When Cr2PdTe6 in P-31m (+0.5% uniaxial strain along [11-20]) is calculated with rev-vdW-DF2, the density of states within about 0.2 eV of the Fermi level is 0.445 states/eV per atom, the spin polarisation near the Fermi level is 34.86 %, the largest spin moment on one atom is 2.689 μB, the energy relative to the unstrained cell is 0.084 meV/atom and the uniaxial stress, positive in tension is 0.231 GPa.
We ran DFT-HSE06 on LaIrGa2 in Cmcm and found that its calculated band gap is 0.0 eV.
When RbNa5As2 in Immm is calculated with DFT-PBEsol, the lattice constant a is 4.957 Å, the lattice constant b is 8.933 Å, the lattice constant c is 11.31 Å, the density is 2.322 g/cm³ and the mean distance to the nearest neighbour is 3.009 Å.
When NiOBr in Pmmn is calculated with r2SCAN+rVV10, the formation energy is -0.9 eV/atom.